DFT results

Task: estimate the r²SCAN-L result for Pb substituting for Sb (4-fold site) in LaCu2Sb2 (Cmme) (1 in 12) (remark: doubtful: it includes the strain energy of another functional's geometry).
Answer: substitution energy E_sub 0.37 eV

Task: estimate the HSE06 hybrid DFT result for bismuth on the germanium site (4-fold site) in Ge₃N₄ (I4₁/amd) (on 1 of 12 sublattice sites) (remark: doubtful: it includes the strain energy of another functional's geometry).
Answer: substitution energy E_sub 4.47 eV

Q: What does rev-vdW-DF2 give for chlorine on the tellurium site (next to 3 Sb) in GeBi₂Sb₂Te₇ (P3̄m1) (on 1 of 21 sublattice sites) (remark: doubtful)?
A: The substitution energy E_sub is -0.35 eV.

Task: estimate the DFT (PBEsol) result for manganese on the ruthenium site in Ta₆CrRu (I4/mmm) (on 1 of 4 sublattice sites).
Answer: substitution energy E_sub 0.79 eV

Task: estimate the PET-MAD-S 1.6 (machine-learned potential) result for niobium on the hafnium site (site 1 of 2) in ordered Hf₀.₇₅Zr₀.₂₅C (P4/mmm) (on 1 of 12 sublattice sites).
Answer: substitution energy E_sub 0.64 eV

Q: What does HSE06 hybrid DFT give for Mg substituting for Ga (site 3 of 7) in Ga7P4As2Sb (R3m) (1 in 21)?
A: The substitution energy E_sub is 0.16 eV.

Task: estimate the r2SCAN meta-GGA result for manganese on the ruthenium site (13-fold site) in MoRu₃Si₂ (P4/mmm) (on 1 of 12 sublattice sites).
Answer: substitution energy E_sub 1.09 eV

Task: estimate the r2SCAN meta-GGA result for tantalum on the tungsten site in SrWGaO₅ (C2/c) (on 1 of 4 sublattice sites).
Answer: substitution energy E_sub -3.49 eV

Task: estimate the AM05 result for calcium on the tungsten site in triclinic CuWO₄ (P1̄) (on 1 of 4 sublattice sites) (remark: not the ground state; doubtful: it includes the strain energy of another functional's geometry).
Answer: substitution energy E_sub 4.77 eV

Q: What does GAM give for carbon on the oxygen site (site 1 of 4) in Ba₂ZnO₃ (C2/c) (on 1 of 12 sublattice sites) (remark: doubtful: it includes the strain energy of another functional's geometry)?
A: The substitution energy E_sub is 7.05 eV.

Q: What does r2SCAN meta-GGA give for nickel on the cobalt site in CoAl₁₁ (P3̄m1) (on 1 of 4 sublattice sites) (remark: doubtful)?
A: The substitution energy E_sub is -0.39 eV.

Q: What does DFT (PBEsol) give for germanium on the iridium site in A15 V₃Ir (on 1 of 8 sublattice sites)?
A: The substitution energy E_sub is 0.59 eV.

Task: estimate the r²SCAN+SOC result for mercury on the indium site (10-fold site) in Zn₂In₃ (P6₃/mmc) (on 1 of 18 sublattice sites) (remark: doubtful: it includes the strain energy of another functional's geometry).
Answer: substitution energy E_sub 0.11 eV

Task: estimate the DFT (PBEsol) result for arsenic on the tellurium site (site 3 of 8) in ordered Mg₀.₁₂₅Cd₀.₈₇₅Te (Cm) (on 1 of 24 sublattice sites).
Answer: substitution energy E_sub 1.44 eV

Task: estimate the r2SCAN meta-GGA result for germanium on the aluminum site in Au₈Ag₃Al₂ (Cmmm) (on 1 of 4 sublattice sites).
Answer: substitution energy E_sub 1.43 eV

Task: estimate the DFT-LDA result for aluminum on the iron site in YFeIrSi₂ (I4̄m2) (on 1 of 5 sublattice sites) (remark: doubtful: it includes the strain energy of another functional's geometry).
Answer: substitution energy E_sub 0.61 eV

Task: estimate the DFT (PBEsol) result for silver on the titanium site in cubic TiC (on 1 of 16 sublattice sites).
Answer: substitution energy E_sub 7.26 eV

Q: What does r2SCAN meta-GGA give for copper on the zinc site in ordered Mg₀.₂₅Cd₀.₂₅Zn₀.₅Te (Amm2) (on 1 of 8 sublattice sites)?
A: The substitution energy E_sub is 1.49 eV.

Q: What does TM give for W substituting for In in InN (F-43m) (1 in 27) (remark: doubtful: it includes the strain energy of another functional's geometry)?
A: The substitution energy E_sub is 0.41 eV.

Task: estimate the SCAN+rVV10 result for tin on the phosphorus site (site 4 of 5) in In₄Al₂NP₅ (Pm) (on 1 of 10 sublattice sites) (remark: doubtful: it includes the strain energy of another functional's geometry).
Answer: substitution energy E_sub 2.17 eV

Task: estimate the r2SCAN meta-GGA result for tellurium on the antimony site in ordered In₀.₅Al₀.₅P₀.₇₅Sb₀.₂₅ (R3m) (on 1 of 4 sublattice sites).
Answer: substitution energy E_sub 0.06 eV

Q: What does HSE06 hybrid DFT give for Cu substituting for Co in Co2NiGa3 (P4/mmm) (1 in 8) (remark: doubtful: it includes the strain energy of another functional's geometry)?
A: The substitution energy E_sub is 0.39 eV.

Task: estimate the HSE06 hybrid DFT result for Au substituting for Pt in fluorite-type PtSn2 (Fm-3m) (1 in 8).
Answer: substitution energy E_sub 1.56 eV

Q: What does HSE06 hybrid DFT give for molybdenum on the tantalum site in Ca₂LaTaO₆ (R3̄) (on 1 of 7 sublattice sites)?
A: The substitution energy E_sub is 4.28 eV.

Task: estimate the SevenNet-0 (machine-learned potential) result for Cd substituting for Cu (site 3 of 3) in Cu2C3S3 (P-1) (1 in 8).
Answer: substitution energy E_sub -0.15 eV

Task: estimate the PET-OMat-S (machine-learned potential) result for tungsten on the tantalum site (site 2 of 4) in Ta₇Mo (P2/m) (on 1 of 28 sublattice sites).
Answer: substitution energy E_sub -0.10 eV

Q: What does DFT (PBEsol) give for Cr substituting for Al in A15 Mo3Al (Pm-3n) (1 in 8)?
A: The substitution energy E_sub is 1.81 eV.

Q: What does optB88-vdW give for cesium on the barium site (6-fold site) in monoclinic Ba₂TiO₄ (on 1 of 8 sublattice sites) (remark: doubtful: it includes the strain energy of another functional's geometry)?
A: The substitution energy E_sub is 4.47 eV.

Q: What does DFT (PBEsol) give for antimony on the germanium site (site 2 of 5) in Ge₅Si₂C₉ (P1) (on 1 of 15 sublattice sites)?
A: The substitution energy E_sub is 1.35 eV.

Q: What does BEEF-vdW give for Cl substituting for S (site 1 of 7) in Nb2Mo2S7Se (P3m1) (1 in 21) (remark: doubtful: it includes the strain energy of another functional's geometry)?
A: The substitution energy E_sub is -0.70 eV.

Q: What does DFT (PBEsol) give for cadmium on the magnesium site in CaMgIn (I4/mmm) (on 1 of 10 sublattice sites)?
A: The substitution energy E_sub is -0.17 eV.

Task: estimate the DFT (PBEsol) result for lead on the indium site in ordered LaIr₂In₀.₅Ga₁.₅ (P4̄m2) (on 1 of 4 sublattice sites).
Answer: substitution energy E_sub 0.75 eV